We ran r2SCAN on a pair of substitutional ruthenium (replacing molybdenum) and interstitial hydrogen atoms in Mo (Im-3m) (108-site supercell, 2.85 Å apart, sharing 2 host neighbours, H beside 4 Mo) and found that its excess relaxation volume of the pair over the two separated defects combined is 0.0 Å3, its max. displacement of a matrix atom is 0.09 Å, its net Bader charge of ruthenium is -0.81 e, its d_min(Ru-Mo) is 2.72 Å, its off-centre shift of ruthenium relative to its lattice site is 0.04 Å and its net Bader charge of hydrogen is -0.52 e.
When the N-O pair (interstitial N and interstitial O) in Co (Fm-3m) (108-site supercell, 4.30 Å apart, sharing no host neighbours, N beside 6 Co, O beside 6 Co) is calculated with r2SCAN, the excess relaxation volume of the pair over the two separated defects combined is -0.1 Å3, the max. displacement of a matrix atom is 0.18 Å, the net Bader charge of nitrogen is -1.21 e, the d_min(N-Co) is 1.86 Å, the net Bader charge of oxygen is -1.16 e and the d_min(O-Co) is 1.92 Å.
When a pair of substitutional arsenic (replacing silicon) and interstitial hydrogen atoms in NiSi (Pnma) (MnP type structure, 96-site supercell, 3.39 Å apart, sharing no host neighbours, H beside 3 Ni and 2 Si) is calculated with r2SCAN, the excess relaxation volume of the pair over the two separated defects combined is 0.1 Å3, the max. displacement of a matrix atom is 0.15 Å, the net Bader charge of arsenic is -0.12 e, the d_min(As-Ni) is 2.29 Å, the off-centre shift of arsenic relative to its lattice site is 0.02 Å and the net Bader charge of hydrogen is -0.28 e.
We ran r2SCAN on the O_i–P_Ru defect pair in Ru (P63/mmc) (96-site supercell, 3.31 Å apart, sharing no host neighbours, O beside 4 Ru) and found that its excess relaxation volume of the pair over the two separated defects combined is 0.8 Å3, its max. displacement of a matrix atom is 0.38 Å, its net Bader charge of oxygen is -0.96 e, its d_min(O-Ru) is 1.88 Å, its net Bader charge of phosphorus is -0.33 e and its d_min(P-Ru) is 2.46 Å.